Calculated properties

[r²SCAN] Na₂Zn(CO₃)₂ (#148): sodium electric field gradient (Vzz) = 0.024 ×10²¹ V/m², Na-site field-gradient asymmetry parameter = 0.00, magnitude of CQ(Na) = 0.060 MHz, max. NQR freq. (Na) = 0.030 MHz, zinc electric field gradient (Vzz) = -0.019 ×10²¹ V/m², Zn-site field-gradient asymmetry parameter = 0.00
[r²SCAN] gadolinium nickel borocarbide (#139): carbon electric field gradient (Vzz) = -1.71 ×10²¹ V/m², C-site field-gradient asymmetry parameter = 0.00
[r²SCAN] ZrInSn₂ (#123): zirconium electric field gradient (Vzz) = 1.15 ×10²¹ V/m², Zr-site field-gradient asymmetry parameter = 0.00, magnitude of CQ(Zr) = 4.90 MHz, max. NQR freq. (Zr) = 1.47 MHz, indium electric field gradient (Vzz) = -20.5 ×10²¹ V/m², In-site field-gradient asymmetry parameter = 0.00
[r²SCAN] U₄PdGa₁₂ (#229): palladium electric field gradient (Vzz) = 0.00 ×10²¹ V/m²
[r²SCAN] Pd₅In₂Bi (#139): bismuth electric field gradient (Vzz) = 12.6 ×10²¹ V/m², Bi-site field-gradient asymmetry parameter = 0.00, magnitude of CQ(Bi) = 129 MHz, max. NQR freq. (Bi) = 21.5 MHz
[r2SCAN+U] CoPdO₄ (#14): cobalt electric field gradient (Vzz) = -5.23 ×10²¹ V/m², Co-site field-gradient asymmetry parameter = 0.08, magnitude of CQ(Co) = 53.1 MHz, max. NQR freq. (Co) = 11.4 MHz
[r²SCAN] Ta₂NiAl (#99): nickel electric field gradient (Vzz) = -0.92 ×10²¹ V/m², Ni-site field-gradient asymmetry parameter = 0.00, magnitude of CQ(Ni) = 3.60 MHz, max. NQR freq. (Ni) = 1.80 MHz, aluminum electric field gradient (Vzz) = -0.81 ×10²¹ V/m², Al-site field-gradient asymmetry parameter = 0.00
[r²SCAN] SrAg₄In₆ (#187): strontium electric field gradient (Vzz) = -1.65 ×10²¹ V/m², Sr-site field-gradient asymmetry parameter = 0.00, magnitude of CQ(Sr) = 12.2 MHz, max. NQR freq. (Sr) = 2.03 MHz
[r²SCAN] BaMgPt2Si2 (P-3m1): barium electric field gradient (Vzz) = -11.5 ×10²¹ V/m², Ba-site field-gradient asymmetry parameter = 0.00, magnitude of CQ(Ba) = 65.8 MHz, max. NQR freq. (Ba) = 32.9 MHz, magnesium electric field gradient (Vzz) = 0.94 ×10²¹ V/m², Mg-site field-gradient asymmetry parameter = 0.00
[r2SCAN+rVV10] barium thiosilicate (#40): silicon electric field gradient (Vzz) = 0.68 ×10²¹ V/m², Si-site field-gradient asymmetry parameter = 0.73
[r2SCAN+rVV10] GdTa6Cl18 (R-3): gadolinium electric field gradient (Vzz) = -1.88 ×10²¹ V/m², Gd-site field-gradient asymmetry parameter = 0.00, magnitude of CQ(Gd) = 57.8 MHz, max. NQR freq. (Gd) = 28.9 MHz, tantalum electric field gradient (Vzz) = -16.3 ×10²¹ V/m², Ta-site field-gradient asymmetry parameter = 0.01
[r²SCAN] Ba₃Sc₂H₂O₅ (#139): scandium electric field gradient (Vzz) = 4.75 ×10²¹ V/m², Sc-site field-gradient asymmetry parameter = 0.00, magnitude of CQ(Sc) = 25.3 MHz, max. NQR freq. (Sc) = 5.42 MHz, hydrogen electric field gradient (Vzz) = 0.083 ×10²¹ V/m², H-site field-gradient asymmetry parameter = 0.00
[r²SCAN] Ca₂Ru₂CAs₂ (#12): calcium electric field gradient (Vzz) = 1.12 ×10²¹ V/m², Ca-site field-gradient asymmetry parameter = 0.95, magnitude of CQ(Ca) = 1.11 MHz, max. NQR freq. (Ca) = 0.214 MHz, ruthenium electric field gradient (Vzz) = 3.05 ×10²¹ V/m², Ru-site field-gradient asymmetry parameter = 0.78
[r²SCAN] ordered Ga₀.₇₅Al₀.₂₅N (#8): aluminum electric field gradient (Vzz) = 0.33 ×10²¹ V/m², Al-site field-gradient asymmetry parameter = 0.35, magnitude of CQ(Al) = 1.16 MHz, max. NQR freq. (Al) = 0.339 MHz
[r²SCAN] Sc₅PdCu₄ (#123): palladium electric field gradient (Vzz) = -1.89 ×10²¹ V/m², Pd-site field-gradient asymmetry parameter = 0.00, magnitude of CQ(Pd) = 30.2 MHz, max. NQR freq. (Pd) = 9.06 MHz
[r²SCAN] Fe₃Ir (#194): iron electric field gradient (Vzz) = -1.78 ×10²¹ V/m², Fe-site field-gradient asymmetry parameter = 0.89